DFT results

With r2SCAN+rVV10, we obtain for AgTe (Fm-3m, #225) an ω<sub>p</sub> (E ∥ a) of 7.26 eV, an ω<sub>p</sub>,b of 7.26 eV, a c-axis plasma frequency of 7.26 eV and an intraband plasma frequency maximised over crystal directions of 7.26 eV.
With DFT-r2SCAN, we obtain for VTiC<sub>2</sub> (P-3m1, #164) a ΔE<sub>f</sub> of -0.75 eV atom⁻¹.